Simulation summary

| crystal | symmetry | case | method | remark | result |
|---|---|---|---|---|---|
| dissociation of adsorbed HCl into Cl and H on the mixed Al/Rh-terminated (110) surface of RhAl at a precoverage of 6.9 Cl per nm² | - | 1.01 nm² cell | r²SCAN+rVV10//rev-vdW-DF2 | the same calculation in rev-vdW-DF2 missed its lab check on clean surfaces' barriers | reverse activation barrier from the separately adsorbed products 1.16 eV |
| wurtzite zinc oxide | P63mc, no. 186 | complex formed by copper substituting for zinc and aluminum substituting for zinc (CuZn–AlZn), charge +1, spin 1/2, about Cs symmetry, nucleus: O with 1 Cu at 1.93 Å and 3 Zn at 1.97 to 1.99 Å, 1.93 Å from the atom with the most spin, mean of 2 alike | PBEsol on HSE06 geometries | - | isotropic ¹⁷O hyperfine coupling a -10.8 MHz; axial ¹⁷O hyperfine coupling b (A∥ = a + 2b) -14.2 MHz; quadrupole coupling eQVzz/h of ¹⁷O -1.43 MHz; net spin on the atom (in its Voronoi cell) 0.085 electrons |
| α-Ga2O3 (R-3c) doped with In on 3.12% of the Ga sites (1.3×10²¹ cm⁻³) | - | periodic array of neutral dopants, at the undoped r2SCAN lattice, no spin-orbit coupling | TASK on r²SCAN geometries | not checked against measurements | number of free carriers per dopant in the host's bands 0.00 |
| a single Zn adatom on Re(0001) | - | - | transition-state theory on RPBE with r²SCAN+rVV10's prefactor | the same calculation in r2SCAN+rVV10 missed its lab check on barriers | rate per path of hopping in the easiest direction (25 °C) 3.1e+10 s⁻¹; rate per path of hopping in the easiest direction (100 °C) 7.2e+10 s⁻¹ |